Simulation summary

Q: What does r2SCAN with half a core hole give for an O atom (neighbours Ga at 1.84 Å (which has 5 O), In at 2.10 Å (5 O), In at 2.15 Å (6 O)) in low-density a-InGaZnO4 (ρ = 5.53 g/cm³) (quenched sample no. 2, free of defects, convolved with a 1 eV broadening function, energies calibrated on the observed peak of ZnO) (remark: such values missed their lab check; a learned potential made the glass)?
A: The oxygen K-edge photoabsorption onset (defined by σ reaching 0.25 Mb) is 531.50 eV, the centroid energy of the O K-edge absorption spectrum between 528 and 548 eV is 538.81 eV, the O K-edge XAS peak position (1st of 6 peaks) is 532.9 eV, the energy of the 2nd of 6 maxima in the oxygen K-edge X-ray absorption spectrum is 534.8 eV, the E_peak (O K-edge absorption, peak 3 of 6) is 537.4 eV and the 4th peak energy in O K-XANES (of 6 peaks) is 538.8 eV.

Task: estimate the CCSD(T)//ωB97X-D3(BJ) result for the gas-phase dissociative electron attachment e⁻ + BMe2(SiCl3) → BMe(SiCl3) + CH3⁻ (remark: not checked against measurements).
Answer: thermodynamic energy threshold E_thr at 0 K 4.29 eV